* adsorbate-free Co (0001) facet, Cl atom (bonded to 3 Co of the surface; one of 3 alike) of reacted PCl3 (split into P (on Co) and 3 × Cl (on Co)), adsorbate coverage of 1.19 per nm²: r²SCAN ΔSCF on r²SCAN+rVV10 geometries (remark: not checked against measurements; other products may be lower) core-level Cl 2p3/2 binding-energy shift (relative to Cl bonded to P in gaseous PCl3, after adding the adsorbate-free surface's work function) -2.80 eV, initial-state part of the Cl 2p3/2 shift (relative to Cl bonded to P in gaseous PCl3, after adding the adsorbate-free surface's work function) 0.11 eV, final-state (screening) part of the Cl 2p3/2 shift (relative to Cl bonded to P in gaseous PCl3, after adding the adsorbate-free surface's work function) -2.91 eV
* bare CoSi2(111) slab whose topmost trilayer is Si–Co–Si, Cl atom (in Cl2Sn; bonded to Sn, and to Si of the surface; one of 2 alike) of reacted SnCl4 (split into Cl2Sn (on Co and Si) and 2 × Cl (on Co and Si)), adsorbate coverage of 0.91 per nm²: RPBE ΔSCF on r²SCAN+rVV10 geometries (remark: not checked against measurements; other products may be lower) core-level Cl 2p3/2 binding-energy shift (relative to Cl bonded to Sn in gaseous SnCl4, after adding the adsorbate-free surface's work function) -2.44 eV